Computed values

InSbS2 (space group R-3m)
functional: r2SCAN+rVV10
heat of formation: -0.45 eV/atom

Y5Si0.75Sn2.25 (space group P6_3/mcm), random substitutional alloy
functional: r2SCAN meta-GGA
heat of formation: -0.83 eV/atom

hafnium oxide (space group Pca2_1)
functional: r2SCAN meta-GGA
heat of formation: -3.78 eV/atom
measured: HfO2 (monoclinic, P21/c): formation enthalpy -1113 kJ/mol, or -3.845 eV/atom (298 K)

ZrCoAs (space group Pnma)
functional: r2SCAN meta-GGA
heat of formation: -0.86 eV/atom

iridium trioxide (space group R-3c)
functional: r2SCAN meta-GGA
heat of formation: -0.61 eV/atom

C17H17O5P (space group P2_1)
functional: r2SCAN+rVV10
heat of formation: -0.30 eV/atom

Ba2Al (space group I4/mmm)
functional: r2SCAN+rVV10
heat of formation: -0.12 eV/atom

lacunar spinel GaV4Se8 (space group F-43m)
functional: r2SCAN meta-GGA
heat of formation: -0.92 eV/atom

1T-platinum diselenide (space group P-3m1)
functional: r2SCAN+rVV10
heat of formation: -0.44 eV/atom

Tl4ScBr7 (space group C2/m)
functional: r2SCAN+rVV10
heat of formation: -1.26 eV/atom

AlNb0.75Ta0.25O4 (space group C2/m), random substitutional alloy
functional: r2SCAN meta-GGA
heat of formation: -3.12 eV/atom

RaGa2I6 (space group R3)
functional: r2SCAN+rVV10
heat of formation: -1.01 eV/atom

Zr0.926Te0.074Se2 (space group P-3m1), random substitutional alloy
functional: r2SCAN+rVV10
heat of formation: -1.45 eV/atom

Ta2GaC MAX phase
functional: r2SCAN meta-GGA
heat of formation: -0.58 eV/atom

γ-tristrontium tungstate
functional: r2SCAN meta-GGA
heat of formation: -2.99 eV/atom

strontium subnitride (space group P-3m1)
functional: r2SCAN+rVV10
heat of formation: -0.72 eV/atom

Ag2CoF6 (space group P4_2/mnm)
functional: r2SCAN meta-GGA
heat of formation: -1.68 eV/atom

RbPuH2Br8 (space group P-1)
functional: r2SCAN+rVV10
heat of formation: -1.06 eV/atom

Gd0.5Y1.5WO6 (space group P2_12_12_1), random substitutional alloy
functional: r2SCAN meta-GGA
heat of formation: -3.29 eV/atom

ZnSnAs0.5P1.5 (space group I-42d), random substitutional alloy
functional: r2SCAN+rVV10
heat of formation: -0.26 eV/atom

chromium tetraboride (space group Pnnm)
functional: r2SCAN meta-GGA
heat of formation: -0.27 eV/atom

BaMo2TeO9 (space group P21)
functional: r2SCAN meta-GGA
heat of formation: -2.15 eV/atom

BaTi0.381Sn0.619O3 (space group Pm-3m), random substitutional alloy
functional: r2SCAN meta-GGA
heat of formation: -2.82 eV/atom

TiNb5C4 (space group C2/m)
functional: r2SCAN meta-GGA
heat of formation: -0.66 eV/atom